crystal & symmetry & case & functional & remark & ΔE$_{f}$ [eV] \\
\hline
WSSe & Pmma & neutral Se interstitial, 24-atom cell, from the pure elements & rev-vdW-DF2 & doubtful: it includes the strain energy of another functional's geometry & 2.98 \\
LiAgCl$_{2}$ & I$\bar{4}$2d & neutral Li on the Ag site (Li$_{\mathrm{Ag}}$), 32-atom cell, from the pure elements & DFT-r2SCAN & - & -2.89 \\
Mg$_{3}$Sc$_{4}$Al & P4/mmm & neutral Al on the Mg site (Al$_{\mathrm{Mg}}$) (14-fold site), 32-atom cell, from the pure elements & PET-OMat-S (machine-learned potential) & - & -0.91 \\
HfIrGe & P6$_{3}$mc & neutral Hf vacancy (V$_{\mathrm{Hf}}$), 36-atom cell, from the pure elements & DFT-PBEsol & - & 3.35 \\
Nb$_{3}$WV$_{2}$C$_{6}$ & Pm & neutral Nb vacancy (Vac$_{\mathrm{Nb}}$) (site 3 of 3), 24-atom cell, from the pure elements & DFT-HSE06 & doubtful: it includes the strain energy of another functional's geometry & 4.56 \\
ScNbSi & I4/mmm & neutral Si vacancy (V$_{\mathrm{Si}}$), 30-atom cell, from the pure elements & DFT-r2SCAN & - & 3.09 \\
In$_{3}$Ga$_{4}$AsSb$_{6}$ & Cm & neutral In on the Sb site (In$_{\mathrm{Sb}}$) (site 3 of 6), 42-atom cell, from the pure elements & DFT-PBEsol & doubtful & 1.18 \\
NaC$_{2}$O$_{2}$ & P2$_{1}$/c & neutral Na vacancy (V$_{\mathrm{Na}}$), 40-atom cell, from the pure elements & r²SCAN+D4 & doubtful: it includes the strain energy of another functional's geometry & 4.02 \\
Be12Au & I4/mmm & neutral Be vacancy (site 2 of 3), 52-atom cell, Au-rich & DFT-HSE06 & doubtful: it includes the strain energy of another functional's geometry & 0.11 \\
In7P3As4 & R3m & neutral In vacancy (site 4 of 7), 42-atom cell, from the pure elements & MS-PBEl & doubtful: it includes the strain energy of another functional's geometry & 3.46 \\
Ca$_{6}$Zn$_{5}$Ga & Cmmm & neutral Zn vacancy (V$_{\mathrm{Zn}}$) (site 1 of 3), 36-atom cell, from the pure elements & MACE-MPA-0 (machine-learned potential) & - & 0.68 \\
Zr$_{4}$InC$_{2}$Se & P$\bar{6}$m2 & neutral In vacancy (V$_{\mathrm{In}}$), 32-atom cell, from the pure elements & TM & doubtful: it includes the strain energy of another functional's geometry & 3.14 \\
Pb$_{2}$CdSe$_{2}$Te & Immm & neutral Te on the Se site (Te$_{\mathrm{Se}}$), 30-atom cell, from the pure elements & PET-MAD-S 1.6 (machine-learned potential) & - & 0.40 \\
LaCoC & P4$_{2}$/mmc & neutral C vacancy (V$_{\mathrm{C}}$), 24-atom cell, from the pure elements & DFT-PBEsol & - & 1.57 \\
In$_{2}$Al$_{5}$P$_{4}$As$_{3}$ & R3m & neutral As vacancy (V$_{\mathrm{As}}$) (site 3 of 3), 42-atom cell, from the pure elements & PET-OMat-S (machine-learned potential) & - & 1.42 \\
Ag$_{5}$Cu$_{4}$ & I4mm & neutral Ag vacancy (V$_{\mathrm{Ag}}$) (site 4 of 5), 36-atom cell, Ag-rich & DFT (LDA) & doubtful: it includes the strain energy of another functional's geometry & 1.62 \\